First-principles data

single Cs atom on free-standing monolayer 1H-WSe2 with a V_WSe3 vacancy complex (one W and three neighbouring Se, cut from the upper face), where it lands from above, in a periodic sheet of 77 atoms | r2SCAN+rVV10 | top filled electronic level, measured from the vacuum level on the side where the atom sits -4.12 eV | bottom empty electronic level, measured from the vacuum level on the side where the atom sits -3.71 eV
one Pt atom on free-standing pristine monolayer 1H-WSe2, at 2% biaxial tension, where it lands, in a periodic sheet of 81 atoms | r2SCAN+rVV10 | top filled electronic level, measured from the vacuum level on the side where the atom sits -5.31 eV | bottom empty electronic level, measured from the vacuum level on the side where the atom sits -3.91 eV
Pb single atom on a free-standing 1H-WSe2 monolayer with a single O-for-Se substitution in the top Se layer, where it lands from above, in a periodic sheet of 81 atoms | r2SCAN+rVV10 | top filled electronic level, measured from the vacuum level on the side where the atom sits -4.05 eV | bottom empty electronic level, measured from the vacuum level on the side where the atom sits -3.61 eV
one Re adatom on free-standing monolayer 1H-MoS2 with three vacant S columns around one ring, where it lands, in a periodic sheet of 75 atoms | r2SCAN+rVV10 | top filled electronic level, measured from the vacuum level on the side where the atom sits -5.52 eV | bottom empty electronic level, measured from the vacuum level on the side where the atom sits -5.01 eV
one Y atom on free-standing monolayer 1H-MoSe2 with O in place of one Se of the upper face, where it lands from above, in a periodic sheet of 81 atoms | r2SCAN+rVV10 | top filled electronic level, measured from the vacuum level on the side where the atom sits -3.98 eV | bottom empty electronic level, measured from the vacuum level on the side where the atom sits -3.63 eV
single V atom on freestanding monolayer 1H-MoSe2 with one Mo and its six coordinating Se atoms removed, where it lands, in a periodic sheet of 74 atoms | r2SCAN+rVV10 | top filled electronic level, measured from the vacuum level on the side where the atom sits -5.28 eV | bottom empty electronic level, measured from the vacuum level on the side where the atom sits -4.96 eV
one Y atom on free-standing monolayer 1H-MoS2 with Re in place of one Mo, where it lands, in a periodic sheet of 81 atoms | r2SCAN+rVV10 | top filled electronic level, measured from the vacuum level on the side where the atom sits -4.26 eV | bottom empty electronic level, measured from the vacuum level on the side where the atom sits -3.67 eV
single Sc atom on S-deficient freestanding monolayer 1T-PtS2, one S atom removed from the top surface, where it lands from above, in a periodic sheet of 47 atoms | HSE06+rVV10 on r2SCAN+rVV10 geometries | top filled electronic level, measured from the vacuum level on the side where the atom sits -5.89 eV | bottom empty electronic level, measured from the vacuum level on the side where the atom sits -5.49 eV